Computed values

PBEsol run on ordered Fr2MgSe0.5S1.5 (#8) finished: effective mass of electrons = 0.22 m_e